When europium(II) metaborate (space group R-3) is calculated with HSE06, the calculated min. direct gap is 2.30 eV. We ran r2SCAN+rVV10 on Ca4(SH)(OH)7 (space group P3m1) and found that its mass per unit volume is 2.19 g/cm^3, its energy relative to competing phases is 42 meV per atom and its cohesive energy (E_coh) is 4.43 eV per atom.